Q: What does GW (G₀W₀@HSE06) give for WSnO5 (C2, monoclinic) (+2% uniaxial strain along [010])?
A: The computed minimum direct energy gap is 4.589 eV.

Q: What does DFT-r2SCAN give for CaMgGe (P-62m) (+0.8% uniaxial strain along [0001])?
A: The photon energy at which the absorption coefficient reaches 10 μm⁻¹ is 1.558 eV, the R(589 nm) is 57.90 %, the real part of the complex refractive index at 589 nm is 4.741, the Im(ñ) at 589 nm is 3.476, the real part of the complex refractive index at 193 nm is 0.917 and the Im(ñ) at 193 nm is 1.901.

Q: What does r2SCAN+D3(BJ)-ATM give for Hf3Ru4Zn (R-3m)?
A: The mean atomic volume is 15.8 Å^3/atom.

Q: What does vdW-DF-cx give for Pt3S4 (C2/m, monoclinic)?
A: The D(E) averaged from about 0.2 eV below to about 0.2 eV above EF is 0.404 states/eV per atom.

Task: estimate the HLE16 result for Lu5N3O3 (Pmm2, orthorhombic).
Answer: computed energy gap 3.60 eV

Q: What does r2SCAN+rVV10 give for ordered Sn0.5Ge0.5O (Pc, monoclinic)?
A: The mean atomic volume is 17.2 Å^3/atom.

Q: What does DFT-r2SCAN give for In2PAs (P3m1)?
A: The unit cell dimension a is 4.238 Å, the unit-cell parameter c is 6.965 Å, the density ρ is 5.143 g/cc, the mean distance to the closest neighbouring atom is 2.583 Å and the shortest In nearest-neighbor distance is 2.566 Å.

When unstrained MoAs2 (C2/m) is measured, the band gap is 0 eV (a metal, no gap).
Task: estimate the DFT-HSE06 result for molybdenum diarsenide (C2/m, monoclinic) (+3.6% biaxial strain in the (001) plane).
Answer: computed energy gap 0.00 eV